Calculated properties

When Cs2LiMnO4 (Cmc2_1) is calculated with r2SCAN+U, the stiffness matrix element C44 is 6.5 GPa, the stiffness matrix element C55 is 8.0 GPa and the stiffness matrix element C66 is 11.4 GPa.
When Ag2MgGeS4 (I-4) is calculated with r2SCAN, the stiffness matrix element C11 is 75.7 GPa, the stiffness matrix element C12 is 53.6 GPa, the stiffness matrix element C13 is 53.5 GPa, the stiffness matrix element C33 is 72.2 GPa, the stiffness matrix element C44 is 20.2 GPa and the stiffness matrix element C66 is 25.8 GPa.
We ran r2SCAN on VRuRh4 (Cmmm) and found that its stiffness matrix element C11 is 415 GPa, its stiffness matrix element C12 is 202 GPa, its stiffness matrix element C13 is 225 GPa, its stiffness matrix element C22 is 437 GPa, its stiffness matrix element C23 is 204 GPa and its stiffness matrix element C33 is 408 GPa.
When ZnBeTe2 (Pna2_1) is calculated with r2SCAN+rVV10, the stiffness matrix element C11 is 102 GPa, the stiffness matrix element C12 is 37.8 GPa, the stiffness matrix element C13 is 25.1 GPa, the stiffness matrix element C22 is 104 GPa, the stiffness matrix element C23 is 25.7 GPa and the stiffness matrix element C33 is 123 GPa.
We ran r2SCAN on LaNiAuSn2 (P4/nmm) and found that its stiffness matrix element C11 is 153 GPa, its stiffness matrix element C12 is 50.6 GPa, its stiffness matrix element C13 is 82.6 GPa, its stiffness matrix element C33 is 139 GPa, its stiffness matrix element C44 is 36.6 GPa and its stiffness matrix element C66 is 34.0 GPa.
We ran r2SCAN+rVV10 on CaZrSb (P4/nmm) and found that its stiffness matrix element C11 is 110 GPa, its stiffness matrix element C12 is 61.6 GPa, its stiffness matrix element C13 is 32.7 GPa, its stiffness matrix element C33 is 123 GPa, its stiffness matrix element C44 is 37.9 GPa and its stiffness matrix element C66 is 55.7 GPa.
When LaY2ZrN4 (P2/m) is calculated with r2SCAN, the stiffness matrix element C11 is 331 GPa, the stiffness matrix element C12 is 92.7 GPa, the stiffness matrix element C13 is 98.7 GPa, the stiffness matrix element C22 is 323 GPa, the stiffness matrix element C23 is 106 GPa and the stiffness matrix element C33 is 349 GPa.
We ran r2SCAN on Sc2VRh5B2 (P4/mbm) and found that its stiffness matrix element C11 is 334 GPa, its stiffness matrix element C12 is 141 GPa, its stiffness matrix element C13 is 157 GPa, its stiffness matrix element C33 is 329 GPa, its stiffness matrix element C44 is 94.9 GPa and its stiffness matrix element C66 is 111 GPa.